We ran hybrid DFT (HSE06) on O vacancy with 2 added H atoms near the amorphous Al2O3/amorphous InGaZnO4 interface (d_int = 5.1 Å (in a-Al2O3, from interface #1)) (remark: one site in one model; a nearby site is lower; a lower state of another sort isn't counted; a lower structure may be missing; the passivant doesn't stay bonded at the defect; not checked against measurements) and found that its ΔE of the passivation reaction with H2 molecules as reference, EF = midgap of a-InGaZnO4 (ΔE < 0 exothermic) is -2.80 eV.
When the reaction Si2H6(g) → 2 Si(s) + 3 H2(g) is calculated with RPBE//rev-vdW-DF2 (remark: not checked against measurements), the reaction energy without zero-point or thermal corrections is -0.12 eV, the ΔG at 200 °C with each gas at 1 bar is -1.10 eV, the ΔG at 300 °C with each gas at 1 bar is -1.28 eV and the ΔG at 400 °C with each gas at 1 bar is -1.46 eV.